DFT results

Compound  Symmetry  System  Method  Remark  Result  experimental value
Ni$_{3}$CoSi$_{8}$  Pm$\bar{3}$m, #221  Si-site Sn (SnSi), 1 out of 16  PBEsol  -  density of states within about 0.4 eV of the Fermi level 0.232 states/eV per atom  -
Ga$_{4}$In$_{2}$SeS$_{5}$  -  two-dimensional (2D) nanosheet  r²SCAN  -  lattice constant a 3.712 Å; lattice constant b 19.32 Å; height between the outermost atoms 5.144 Å  -
Bi4Si3O12  I-43d  neutral Bi vacancy, 38-atom cell  PBEsol  doubtful  net spin moment of the cell 0.229 μB; largest spin moment on one atom 0.010 μB  -
(11$\bar{2}$0) ordered ZnS$_{0.5}$Se$_{0.5}$ surface  R3m, #160  5.8 Å thick  PW91  -  ionization potential 5.85 eV  -
1T-SnSe$_{2}$  P$\bar{3}$m1, #164  two-dimensional (2D) nanosheet, 4 monolayers  PBE+D3(BJ)  -  electron affinity 5.26 eV  SnSe2 (P-3m1): electron affinity = 5.18 eV (n-type)
ordered Sr$_{0.75}$Ca$_{0.25}$Se  Pm$\bar{3}$m, #221  -  PBEsol  -  theoretical band gap 1.99 eV  -
calcite-type SrCO$_{3}$  R$\bar{3}$c, #167  Sr-site Mg (MgSr), 1 out of 8  LDA  doubtful: it includes the strain energy of another functional's geometry  substitution energy 1.30 eV  -
Ru$_{3}$LaC$_{2}$  P6/mmm, #191  neutral interstitial O atom ($\mathrm{O_{i}}$), 36-atom host supercell  PBE  -  largest shift of a host atom 0.693 Å  -